Computed values

HISS gives a free-standing 2D crystal of hexagonal SnZnTe2 [P6_3mc] (2 monolayers) (remark: doubtful) a valence band maximum below the vacuum level of 6.4 eV. r²SCAN+SOC predicts that the (010) facet of orthorhombic Ta4Pd [Fmmm] (film thickness 6.7 Å) has a density of states within about 0.2 eV of the Fermi energy of 0.897 states/eV per atom. hybrid DFT (HSE06) gives a germanium substitutional on silicon in tetragonal Sr2RuRhSi2 [P-4m2] (Ge doping level: 25%) (remark: doubtful: it relaxed to a cell whose proportions differ from the given one's by over 8%) a density of states within about 0.4 eV of the Fermi energy of 0.453 states/eV per atom. DFT (PBEsol) predicts that CaLu2O4 [Cmcm] has an average electron effective mass of 0.71 mₑ. DFT-LDA gives trigonal ordered W0.5Mo0.5Ru3 [P-3m1] a density of states within about 0.4 eV of the Fermi energy of 0.979 states/eV per atom. r²SCAN+rVV10 predicts that the (11-20) facet of trigonal SrFeO6I [P312] (film thickness 7.8 Å) (remark: not the ground state) has a valence band maximum below the vacuum level of 6.4 eV. AM05 predicts that Ti2AgAu3 [Imma] (remark: doubtful: it includes the strain energy of another functional's geometry) has a ΔH_f of -0.3 eV/atom. r²SCAN+rVV10 predicts that the (010) facet of monoclinic Ca2MnBiO6 [C2/m] (film thickness 11.1 Å) (remark: not the ground state) has a surface energy σ of 1.0 J/m2.